Calculated properties

formula & space group & system & theory & remark & result \\
\hline
dissociation of adsorbed CCHCHCCHCHCH2CO into adsorbed CCHCHCCHCHCHCO and H on Rh(211) & - & - & optB88-vdW//rev-vdW-DF2 & the same calculation in rev-vdW-DF2 missed its lab check & activation barrier relative to the adsorbed reactant 0.85 eV \\
bare C54-TiSi2(001) & - & reaction butanal → C4H7O* + H* (by C-H scission), 1.57 nm² cell & r2SCAN+rVV10 & not checked against measurements; other bonds change too; the slab has a lower form & ΔE, separated reactants → adsorbed products, annealed surface -2.13 eV \\
cleavage of iodine from surface-bound WOI4, with WOI3 and I both staying adsorbed, on tetragonal WSi2(112) terminated by silicon & - & - & r2SCAN+rVV10//rev-vdW-DF2 & the same calculation in rev-vdW-DF2 missed its lab check; the surface itself rearranges & activation barrier relative to the adsorbed reactant 0.17 eV; apparent activation energy relative to the gas-phase reactant -3.94 eV \\
NiSi & Pnma & MnP-type structure, axes b < a < c, in tension along [101], other stresses relaxed & r2SCAN meta-GGA & - & interatomic distance for the most elongated Ni–Ni neighbor pair under 0% tensile strain 2.644 Å; interatomic distance for the most elongated Ni–Ni neighbor pair under 1% tensile strain 2.664 Å; interatomic distance for the most elongated Ni–Ni neighbor pair under 2.5% tensile strain 2.695 Å; interatomic distance for the most elongated Ni–Ni neighbor pair under 3.1% tensile strain 2.711 Å; interatomic distance for the most elongated Ni–Ni neighbor pair under 3.8% tensile strain 2.728 Å \\
F/a-SiO2 at 4.1 F atoms nm⁻² & - & O atom (in C4H12HfO4; bonded to C and Hf, and to Si of the surface) of reacted Hf(OMe)4 (split into C3H9HfO3 (on O) and CH3O (on Si)), adsorbed at a surface density of 0.69 × 10¹⁴ per cm² & r2SCAN on r2SCAN+rVV10 geometries & one small patch, and a learned potential made the glass; the surface is metastable, as it has a lower form; other products may be lower & O Bader charge (ground state) -1.40 e; Q_Bader of O (final state, incl. core-hole charge) -0.80 e; ΔN_Bader of the adsorbate (core-hole state minus ground state, overestimates charge transfer) 0.17 \\
TeOF2 + O channel of gas-phase TeO2F2 dissociation & - & - & B2GP-PLYP-D3(BJ)//ωB97X-D3(BJ) & not checked against measurements & BDE at 0 K 1.76 eV \\
aqueous cleavage of the Si-O bond of SiF3-OAs(OH)2 (a cluster model of arsenic-doped oxide) by water & - & pure water, 3 explicit water molecules added, via the associative pathway & r2SCAN-D4/SMD//B3LYP-D4 & this method missed its lab check; the change with temperature is unreliable & decadic logarithm of the Eyring–Polanyi rate per bond in s⁻¹ at 80 °C in neat water 8.3; decadic logarithm of the Eyring–Polanyi rate per bond in s⁻¹ at 160 °C in neat water 7.5 \\
gas-phase dissociation Cu(NMe2)2 → Cu(NMe2) + NMe2 & - & - & PBE0-D3(BJ)//ωB97X-D3(BJ) & not checked against measurements & BDE at 0 K 2.66 eV \\
(Mg, Ti)-codoped w-GaN with Mg on 4.17% and Ti on 4.17% of cation sites & - & zero stress, one Ga44Mg2Ti2N48 SQS supercell, coherent switching path through the planar layered-hexagonal structure & DFT-LDA & the same calculation in r2SCAN+rVV10 missed its lab check; real films switch at far lower fields & Ec (intrinsic, max. path slope, forward) 37.5 MV/cm; backward-switching intrinsic Ec, from the steepest gradient of the energy–polarization path 36.9 MV/cm \\
gaseous SbEt⁺ & - & doublet, cation of: ethylantimony & ωB97X-D3(BJ) & - & Sb partial atomic charge (Hirshfeld) 0.86 e; Hirshfeld charge on the ethyl group 0.14 e; Hirshfeld spin population on the Sb atom 0.93; Hirshfeld-integrated spin density on the ethyl moiety 0.07 \\
aqueous [RuF3(H2O)3] complex & - & oct., spin mult. 2 & ωB97M-V/SMD//B3LYP-D4 with no outer waters & - & IAO net charge q(Ru) 1.48 e; average F ligand charge (IAO) -0.69 e; ⟨q_IAO⟩ of the H₂O ligands 0.19 e; q_IAO(most positive H) 0.445 e; spin density condensed to the ruthenium atom 0.89 \\
O on N's site in a stack of amorphous SiO2 between TaN(001) electrodes with 4.0 more O per nm² & - & electrode surface layer at interface 1, local coordination 5×Ta, areal concentration 8.0×10¹³ cm⁻² & GGA-PBEsol & one site in one model & qB(O), the net Bader charge -1.33 e \\
H⁺ release from aqueous [Co(H3SiO4)(H2O)5]⁺ to form dissolved [Co(H3SiO4)(OH)(H2O)4] & - & ligand, in any protonation state: silicate & PBE0-D3(BJ)/SMD//B3LYP-D4 with no outer waters and a literature proton hydration energy & the same calculation in ωB97M-V/SMD missed its lab check; the method's mean absolute error on like measurements is 4.1 log units & acid dissociation constant (pKa) at 25 °C 11.3 \\
electron-impact ion-pair formation from gas-phase SiHClBrI giving SiHClBr⁺ and I⁻ & - & - & CCSD(T)//ωB97X-D3(BJ) & not checked against measurements & thermodynamic threshold energy at 0 K 7.82 eV \\
bare W(110) & - & bis(ethylbenzene)molybdenum adsorbed on a full inhibitor layer of bis(dimethylamino)dimethylsilane (bound by SiMe2(NMe2)2 → SiC4H12N* + C2H6N*; 1.3 per nm²), 1.48 nm² cell, gas at 10 Pa & transition-state theory on optB88-vdW//r2SCAN+rVV10 & not checked against measurements; a structure isn't fully relaxed; with estimated vibrations & common logarithm of the fraction of sites occupied by the intact molecule at equilibrium at 250 °C, disregarding reactions -6.0 \\
rearranged bare (010)-oriented beta-Ga2O3 surface that has adsorbed 10.2 × 10¹⁴ HF molecules/cm² & - & simulation cell with a 1.37 nm² cross-section parallel to the surface & r2SCAN+rVV10 & a rebuilt layer, which a real surface needn't reach & mean net atomic charge (Bader) before modification, surface Ga that gains 1 added F neighbors 1.95 e; mean net atomic charge (Bader) after modification, surface Ga with 1 added F neighbours 2.04 e; mean Ga–O back-bond length before modification, for back bonds that stay intact, surface Ga bonded to 1 of the added F 1.912 Å; mean Ga–O back-bond length after modification, intact back bonds of surface Ga bonded to 1 added F 1.939 Å \\
In-Ga-Zn oxide (amorphous, 2:1:3 metal atomic ratio) & - & interstitial H (charge 0; as H on metal; nearest metals Zn at 1.7 Å, In at 2.0 Å, Zn at 2.8 Å, Zn at 2.9 Å and Zn at 3.0 Å) & LAK on r2SCAN geometries & not checked against measurements; a learned potential made the glass; the structure isn't a minimum in HSE06; this form is never the stable one in HSE06 & standard deviation of the full EPR spectrum due to In, Ga and H hyperfine splittings 16.8 mT; standard deviation of the full EPR spectrum due to In, Ga and H hyperfine splittings excluding the largest-contributing nucleus 11.7 mT; participation ratio P of the spin distribution (~160-atom cell, whole cell = 1) 0.058 \\
ullmannite-type PdSbS & - & structure optimized with r2SCAN & HSE06 hybrid DFT & - & ⟨vF⟩ 5.13 ×10⁵ m/s \\
the aqueous oxidation of the Ge-H bond of GeH(GeH3)2-H (a cluster model of germanium) by H2O2 & - & 2 further explicit waters, etchant at 1 mol/L, one-step oxidation & LC-ωPBE-D3(BJ)/SMD//B3LYP-D4 & this method missed its lab check & free energy of the pre-reaction complex with respect to the isolated reactants at 25 °C 24.6 kJ mol⁻¹; transition-state free energy at 25 °C referenced to infinitely separated reactants (Ge–O and H–O bonds formed, Ge–H and O–O bonds broken, 3 H transferred) 181.8 kJ mol⁻¹; Gibbs free energy of the product complex relative to the separated reactants at 25 °C -338.7 kJ mol⁻¹ \\
N on O's site with added F near the interface of amorphous SiO2 on amorphous InGaZnO4 (model 2) & - & at a depth of 6.4 Å in amorphous InGaZnO4 from interface 1 & HISS & one site in one model; includes a wider rearrangement of the stack; not checked against measurements & binding energy of F relative to a free F atom (positive if bound), charge state +2 before and after binding 2.63 eV; binding energy of F relative to a free F atom (positive if bound), charge state 0 before and after binding 2.94 eV \\
a-InGaO (In:Ga = 3:1) & - & 15 O atoms (those within 4 Å of the defect) at an O vacancy (charge +2; the missing O was bonded to 3 In; nearest metals In at 2.3 Å, In at 2.4 Å, In at 2.5 Å, In at 2.8 Å and Ga at 3.7 Å) & r2SCAN meta-GGA & not checked against measurements; a learned potential made the glass; without the cell's charged background, about 0.2 eV higher per unit of positive charge & average initial-state O 1s BE shift vs. the same atoms in the defect-free cell 0.27 eV \\
the gas-phase reaction ZnCl(NSi2H6) → ZnCl + NSi2H6 & - & NSi2H6: disilylamido & CCSD(T)//PBE0-D3(BJ) & not checked against measurements & bond strength as the dissociation enthalpy at T = 298 K 399.8 kJ mol⁻¹ \\
rutile ZnF2 & P42/mnm & - & rev-vdW-DF2 & - & maximum phonon frequency without non-analytical term correction (NAC) 496 cm⁻¹; zero-point energy 0.045 eV atom⁻¹; vibrational entropy S_vib(298 K), per mol f.u. 78.8 J/(mol K) \\
reaction Ru(PhEt)(chd)* → Ru(cyclo[C(CHCH3)CHCHCHCHCH])(chd)* + H* on Ru(0001) precovered with 5.0 H per nm² & - & 1.59 nm² cell, PhEt: ethylbenzene, chd: 1,3-cyclohexadiene & harmonic transition-state theory on optB88-vdW//rev-vdW-DF2 & the same calculation in rev-vdW-DF2 missed its lab check on clean surfaces' barriers; the search may have missed a lower arrangement of the layer; any barrier to entering the layer is left out; may be too fast, as any rise to the separated fragments isn't counted & common logarithm of the reaction probability per surface collision from the gas phase at 300 °C, layer blocking not included 0.0 \\